Simulation summary

PBE run on hexagonal LaSc₃O₆ in P6₃/m, #176 finished: volume = 13.8 Å³/atom